Computed values

ordered In$_{0.5}$Al$_{0.5}$P in P$\bar{4}$m2, S substituting for P
functional: DD-RSH-CAM
closest sulfur–aluminum distance, charge state -1: 2.24 angstrom
S dopant offset from the lattice site at q = -1: 0.69 angstrom